| crystal | space group | case | method | remark | result |
|---|---|---|---|---|---|
| hexagonal Zr3Y | P63/mmc | - | MGGAC | - | DOS within ~0.2 eV of E_F 0.740 states/eV per atom |
| tetragonal NiIrSrSb2 | P4/nmm | - | BLYP | - | DOS within ~0.2 eV of E_F 0.522 states/eV per atom |
| hexagonal AuYSi | P-62m | (10-10) slab, d_slab = 18.0 Å | DFT-HSE06 | - | DOS within ~0.2 eV of E_F 0.168 states/eV per atom |
| Sc3NiGa3Ge2 | P-62m | (10-10) surface, 11.4 Å film | DFT-PBEsol | - | DOS within ~0.2 eV of E_F 0.336 states/eV per atom |
| ZrMn2B2 | I4/mmm | (100) surface, 8.4 Å film | DFT-r2SCAN | - | DOS within ~0.2 eV of E_F 0.496 states/eV per atom; spin polarisation of the electronic states near the Fermi level -2.57 %; largest atomic spin magnetic moment 3.610 μ_B |
| La2Pd6Sn | P-3m1 | (10-10) surface, 9.9 Å film | DFT-HSE06 | doubtful | DOS within ~0.2 eV of E_F 0.484 states/eV per atom |
| rhombohedral CuGePS | R3m | - | r²SCAN+rVV10+SOC | - | DOS within ~0.2 eV of E_F 0.041 states/eV per atom |
| Al2CoIr | - | slab cut parallel to the (110) plane, with a thickness of about 10 Å | DFT-r2SCAN | - | DOS within ~0.2 eV of E_F 0.360 states/eV per atom; spin polarisation of the electronic states near the Fermi level -26.33 %; largest atomic spin magnetic moment 1.172 μ_B |
| hexagonal FeVSb | P63/mmc | (10-10) slab, d_slab = 11.3 Å | DFT-PBEsol | doubtful | DOS within ~0.2 eV of E_F 1.122 states/eV per atom; spin polarisation of the electronic states near the Fermi level -15.87 %; largest atomic spin magnetic moment 2.398 μ_B |
| tetragonal Co3Fe4 | I4/mmm | (100) slab, d_slab = 5.6 Å | DFT-r2SCAN | - | DOS within ~0.2 eV of E_F 0.647 states/eV per atom; spin polarisation of the electronic states near the Fermi level -59.02 %; largest atomic spin magnetic moment 3.254 μ_B |
| monoclinic Al3Cu7 | C2/m | (100) slab, d_slab = 6.4 Å | TASK | doubtful | DOS within ~0.2 eV of E_F 0.400 states/eV per atom |
| orthorhombic Au4Pd3Y | Immm | (100) slab, d_slab = 4.0 Å | DFT-PBEsol | - | DOS within ~0.2 eV of E_F 0.392 states/eV per atom |
| Ni4PtFeMn4 | - | slab cut parallel to the (110) plane, around 9 Å in thickness, indices relative to the ordered structure's axes | DFT-HSE06 | - | DOS within ~0.2 eV of E_F 0.191 states/eV per atom; spin polarisation of the electronic states near the Fermi level 8.01 %; largest atomic spin magnetic moment 4.303 μ_B |
| trigonal Sn2Ni2ScLa | P-3m1 | (10-10) slab, d_slab = 15.3 Å | r²SCAN+SOC | - | DOS within ~0.2 eV of E_F 0.641 states/eV per atom |
| ScTaGa | P4/nmm | (100) surface, 9.7 Å film | DFT-PBEsol | - | DOS within ~0.2 eV of E_F 0.910 states/eV per atom |
| tetragonal Zn3YCa2 | P4/mmm | (110) slab, d_slab = 5.0 Å | r²SCAN+SOC | - | DOS within ~0.2 eV of E_F 0.696 states/eV per atom |
| monoclinic AlZr2Si2 | C2/c | (010) slab, d_slab = 7.8 Å | r²SCAN+SOC | - | DOS within ~0.2 eV of E_F 0.476 states/eV per atom |
| tetragonal AgPd2Ti2 | P4/mbm | (100) slab, d_slab = 11.1 Å | DFT-PBEsol | - | DOS within ~0.2 eV of E_F 1.234 states/eV per atom |
| monoclinic W2NbS4Te2 | Cm | - | rev-vdW-DF2 | - | DOS within ~0.2 eV of E_F 0.386 states/eV per atom |
| rhombohedral W2Zr2C3 | R-3m | (11-20) slab, d_slab = 7.8 Å | DFT-r2SCAN | doubtful: the cells may differ in a second way, such as a distortion that only some of them made, so their differences needn't come from the stated change | DOS within ~0.2 eV of E_F 0.230 states/eV per atom |
| orthorhombic PtSi2 | Pnnm | (001) slab, d_slab = 12.5 Å | HSE12+SOC | - | DOS within ~0.2 eV of E_F 0.307 states/eV per atom |
| hexagonal Nb4B2SnAs | P-6m2 | - | r²SCAN+SOC | - | DOS within ~0.2 eV of E_F 0.380 states/eV per atom |
| tetragonal PdHf2Ge2 | P4/mbm | (100) slab, d_slab = 6.5 Å | optB88-vdW | - | DOS within ~0.2 eV of E_F 0.468 states/eV per atom |
| La3Co2Ga3 | C2/m | (010) surface, 10.9 Å film | DFT-r2SCAN | - | DOS within ~0.2 eV of E_F 0.708 states/eV per atom |
| WRh | P4/mmm | (110) surface, 7.7 Å film | DFT-PBEsol | - | DOS within ~0.2 eV of E_F 1.045 states/eV per atom |
| monoclinic ruthenium dioxide | C2/m | (100) slab, d_slab = 6.9 Å | r²SCAN+rVV10 | - | DOS within ~0.2 eV of E_F 0.635 states/eV per atom |
| TiAuAl | I4mm | (110) surface, 4.1 Å film | DFT-r2SCAN | - | DOS within ~0.2 eV of E_F 1.318 states/eV per atom |
| hexagonal Ni5Pd | P-6m2 | (11-20) slab, d_slab = 6.3 Å | vdW-DF-C09 | - | DOS within ~0.2 eV of E_F 1.819 states/eV per atom; spin polarisation of the electronic states near the Fermi level -76.80 %; largest atomic spin magnetic moment 0.796 μ_B |
| W4B3 | - | slab cut parallel to the (010) plane, approximately 8 Å thick, with Mo on the outermost W sites | DFT-PBEsol | - | DOS within ~0.2 eV of E_F 0.607 states/eV per atom |
| monoclinic CaSr6Ba2 | C2/m | (110) slab, d_slab = 10.8 Å | DFT-r2SCAN | - | DOS within ~0.2 eV of E_F 1.465 states/eV per atom |
| tetragonal IrTa8 | I4/mmm | (110) slab, d_slab = 6.8 Å | HSE12s | - | DOS within ~0.2 eV of E_F 0.764 states/eV per atom |
| Fe4PtPd2Ni3 | P4mm | (110) surface, 5.5 Å film | DFT-HSE06 | - | DOS within ~0.2 eV of E_F 0.278 states/eV per atom; spin polarisation of the electronic states near the Fermi level -9.93 %; largest atomic spin magnetic moment 3.481 μ_B |